Crystal, Space group, System, Theory, Remark, Specific surface energy [J/m2]
(001)-oriented ZrKF5 surface, Immm, film 9.1 angstroms in thickness, PBEsol, -, 0.1
(11-20)-oriented Zr4C2SbS surface, P-6m2, film 5.1 angstroms in thickness, PET-OMat-S (machine-learned potential), -, 1.8
(100)-oriented ScBa2O4 surface, I4/mmm, film 8.3 angstroms in thickness, WC, doubtful: it includes the strain energy of another functional's geometry, 0.9
BaPtGa, P213, "(001) surface, 6.8 Å film", PET-OMat-S (machine-learned potential), -, 0.6
LaScPt2Ge2, P-3m1, "(10-10) surface, 7.6 Å film", r2SCAN, doubtful: it includes the strain energy of another functional's geometry, 1.7
(11-20)-oriented V3ZrC4 surface, R-3m, film 7.5 angstroms in thickness, PBEsol, -, 3.1
VHf2NbC4, C2/m, "(010) surface, 4.7 Å film", r2SCAN, doubtful: it includes the strain energy of another functional's geometry, 3.5
Sc5GeTe5, C2/m, "(100) surface, 18.1 Å film", HSE06, doubtful: it includes the strain energy of another functional's geometry, 1.0
(010)-oriented Cu2NiTi surface, P21/m, film 3.8 angstroms in thickness, SevenNet-0 (machine-learned potential), -, 1.5
CuAlSe2 (copper aluminum diselenide), R3m, "(11-20) facet, film 9.9 angstroms in thickness", HSE06, doubtful: it includes the strain energy of another functional's geometry, 0.2
Cs2WBr6 (cesium hexabromotungstate(IV)), Fm-3m, "(110) facet, film 11.2 angstroms in thickness", HSE03, doubtful: it includes the strain energy of another functional's geometry, 0.0
(110)-oriented VTiC surface, I41md, film 4.3 angstroms in thickness, PET-OMat-S (machine-learned potential), -, 2.0
(110)-oriented V2Sc surface, I4/mmm, film 11.2 angstroms in thickness, HSE06, doubtful: it includes the strain energy of another functional's geometry, 2.2
(001)-oriented RuLiO3 surface, Pnma, film 10.0 angstroms in thickness, MACE-MPA-0 (machine-learned potential), -, 0.9
(100)-oriented SnCu2Au2 surface, P4/mbm, film 10.4 angstroms in thickness, PET-OMat-S (machine-learned potential), -, 0.9
Ga3AlP2Sb2, R3m, "(11-20) surface, 4.1 Å film", HSE06, doubtful: it includes the strain energy of another functional's geometry, 0.4
MgSnN2, I-42d, "(110) surface, 3.4 Å film", MACE-MPA-0+D3(BJ) (machine-learned potential), -, 1.8
(11-20)-oriented Ga5N2PAs2 surface, R3m, film 5.5 angstroms in thickness, r2SCAN, doubtful: the cell's symmetry or starting geometry may have kept it from a lower structure, 0.6
(101)-oriented Hf5Te4 surface, I4/m, film 14.1 angstroms in thickness, r2SCAN+D3(BJ), -, 1.5
Ca2NCl (calcium nitride chloride), P63/mmc, "(11-20) facet, film 9.0 angstroms in thickness", PBEsol, -, 1.0
CaBiO2I, Cmcm, "(110) surface, 20.9 Å film", r2SCAN+rVV10, -, 0.8
Pb2HgF6, Immm, "(100) surface, 8.2 Å film", HISS+SOC, doubtful: it includes the strain energy of another functional's geometry, 0.2
LaZnAsN, P63mc, "(11-20) surface, 10.0 Å film", HSE06, doubtful: it includes the strain energy of another functional's geometry, 0.7
(100)-oriented SrO3 surface, Aea2, film 8.8 angstroms in thickness, HSE12, doubtful: it includes the strain energy of another functional's geometry, 0.5
LaRh2P2, I4/mmm, "(100) surface, 4.1 Å film", PET-OMAD-S (machine-learned potential), -, 1.4
(110)-oriented Sn4Co surface, Ccce, film 10.9 angstroms in thickness, PBEsol, -, 0.8
MnFe2Pt, I4/mmm, "(100) surface, 7.2 Å film", r2SCAN, not the ground state; doubtful: it includes the strain energy of another functional's geometry, 2.0
(11-20)-oriented NbAlCN surface, P3m1, film 8.1 angstroms in thickness, PBEsol, -, 1.7
(110)-oriented Heusler GaNi2Nb surface, Fm-3m, film 8.4 angstroms in thickness, WC, doubtful: it includes the strain energy of another functional's geometry, 2.0
CsAsF4 (cesium tetrafluoroarsenate(III)), C2, "(100) facet, film 11.4 angstroms in thickness", HSE06, -, 0.1
(110)-oriented PtSr2H6 surface, Cmce, film 7.7 angstroms in thickness, r2SCAN, -, 0.7
(110)-oriented Al3AgNi2 surface, P4/mmm, film 6.1 angstroms in thickness, LDA, doubtful: it includes the strain energy of another functional's geometry, 1.8